Calculated properties

According to vdW-DF-cx, Hg2CuBSe3S (#1) (remark: doubtful: it includes the strain energy of another functional's geometry) has an E_mix (ref. CuHg2BS4 and CuHg2BSe4, both I-4) of -1.832 meV/atom.